PtCuPTe2 (space group Cmc21) (-2% biaxial strain in the (100) plane) was studied in PET-OMat-S (machine-learned potential), where its strain energy equals 7.667 meV/atom and its mean in-plane normal stress in the tension-positive convention equals -2.865 GPa.
Within HSE, Be8Ta3Ti (space group Fmmm) is found to have a density of states within about 0.4 eV of the Fermi energy of 0.272 states/eV per atom, a G_H of 155.0 GPa, an isotropic Young's modulus in the Voigt–Reuss–Hill (VRH) scheme of 356.2 GPa, a ν (Hill average) of 0.149, a polycrystalline longitudinal elastic wave velocity v_l of 6.805 km s⁻¹ and a polycrystalline transverse sound velocity of 4.370 km s⁻¹.